First-principles data

According to DFT-LDA, delta′-NbN has a calculated Eg of 0.00 eV. Measurements on NbN (δ, cubic, Fm-3m) find a band gap of 0 eV (a metal, no gap).

According to HSE12s, Pt4Au3 [R3] (in the Pt4Cu3 lattice) has a calculated Eg of 0.00 eV.

At the rev-vdW-DF2 level, VSnSe3Te [Pm] (in the VPtSe3Te lattice) shows a calculated Eg of 0.00 eV.

According to GFN1-xTB (tight binding), ordered Ge0.875Si0.125 [P-4m2] (remark: doubtful: the gap is so narrow that the bands may be crossed or inverted) has a calculated Eg of 0.06 eV.

At the vdW-DF2 level, Mg2ZnCdO4 [P1] (P1 configuration) shows a calculated Eg of 1.46 eV.

At the PBEsol+SOC level, Sn2TeSe6 [P-31m] shows a calculated Eg of 0.28 eV.

According to r²SCANh, wurtzite ZnSe [P63mc] (-1.5% uniaxial strain along [11-20]) has a calculated Eg of 2.40 eV. Experimentally, unstrained ZnSe (wurtzite, P63mc) has a band gap of 2.8 eV (300 K, direct).

According to HSE12s, Ca2LaNaSe4 [Cmmm] (in the Ca2LaAgSe4 lattice) has a calculated Eg of 2.73 eV.